[ωB97M-V//ωB97X-D3(BJ)] gas-phase dissociation SiPh(OMe)3⁺ → SiPh(OMe)2⁺ + OCH3 (remark: not checked against measurements): dissociation energy at 0 K = 2.15 eV
[ωB97M-V//ωB97X-D3(BJ)] formation of the Cl⁺ fragment ion from gaseous TaF2Cl3⁺ by neutral loss of TaF2Cl2 (remark: not checked against measurements): dissociation energy at 0 K = 6.20 eV
[ωB97M-V//ωB97X-D3(BJ)] O loss from P(O)H⁺ to give PH⁺ in the gas phase (remark: not checked against measurements): dissociation energy at 0 K = 5.60 eV
[ωB97M-V//ωB97X-D3(BJ)] formation of the F⁺ fragment ion from gaseous SnF(OH)⁺ by neutral loss of Sn(OH) (remark: not checked against measurements): dissociation energy at 0 K = 12.52 eV
[ωB97M-V//ωB97X-D3(BJ)] the gas-phase dissociation GeH3(NH2)⁺ → GeH2(NH2)⁺ + H (remark: not checked against measurements): dissociation energy at 0 K = 1.15 eV
[ωB97M-V//ωB97X-D3(BJ)] the gas-phase dissociation Ga(NH2)⁺ → Ga⁺ + NH2 (remark: not checked against measurements): dissociation energy at 0 K = 1.08 eV
[ωB97M-V//ωB97X-D3(BJ)] gas-phase dissociation n-C3F7OCH3⁺ (in loosely held pieces) → CH3OCFCF2CF3⁺ + F, parent molecule: heptafluoropropyl methyl ether (remark: not checked against measurements): dissociation energy at 0 K = 1.58 eV
[ωB97M-V//ωB97X-D3(BJ)] gas-phase dissociation GaCl(NMe3)⁺ → Ga(NMe3) + Cl⁺ (remark: not checked against measurements): dissociation energy at 0 K = 10.14 eV
[ωB97M-V//ωB97X-D3(BJ)] the gas-phase dissociation InMe2I⁺ → InMeI⁺ + CH3 (remark: not checked against measurements): dissociation energy at 0 K = 0.87 eV
[ωB97M-V//ωB97X-D3(BJ)] the gas-phase dissociation ZrCl3I⁺ → ZrCl3⁺ + I (remark: not checked against measurements): dissociation energy at 0 K = 1.35 eV
[ωB97M-V//ωB97X-D3(BJ)] Cl⁻ formation from gas-phase TeCl(SH)⁻ by neutral loss of Te(SH) (remark: not checked against measurements): dissociation energy at 0 K = 0.98 eV
[ωB97M-V//ωB97X-D3(BJ)] gas-phase dissociation ZrCl2(OMe)2⁻ → ZrCl(OMe)2 + Cl⁻ (remark: not checked against measurements): dissociation energy at 0 K = 1.98 eV